Cu grain-boundary diffusion in the Σ = 11 (113)[1-10] symmetric tilt GB of FCC Rh | PBEsol (remark: the same calculation in r2SCAN missed its lab check) | [1-10] diffusion activation energy, migration plus any defect formation 2.68 eV | [33-2] diffusion activation energy, migration plus any defect formation 3.37 eV | activation energy in the easiest direction minus the bulk value -1.10 eV | segregation-corrected activation energy difference, Qgb + E_seg − Q_bulk (easiest direction) -1.25 eV